Calculated properties

According to r2SCAN on HSE06 geometries, a W–Sn defect pair (W$_{Hf}$–Sn$_{Hf}$) in monoclinic hafnium oxide (P2$_1$/c) (charge -1, spin 1/2, about C1 symmetry, nucleus: Hf with 7 O at 2.05 to 2.24 Å, 3.4 Å from the atom with the most spin) (remark: this charge is never the stable one; may be spin-contaminated) has a ∫(ρ↑ − ρ↓) dV over the atom's Voronoi cell of 0.005 electrons.
At the PBEsol on HSE06 geometries level, a Pt dopant on a Si site (Pt$_{Si}$) in 4H-silicon carbide (P6$_3$mc) (4H polytype, charge -1, spin 3/2, on the hexagonal site of Si, about C3v symmetry, nucleus: Si with 4 C at 1.84 to 1.90 Å, 3.11 Å from the atom with the most spin, mean of 3 alike) shows a ∫(ρ↑ − ρ↓) dV over the atom's Voronoi cell of 0.025 electrons.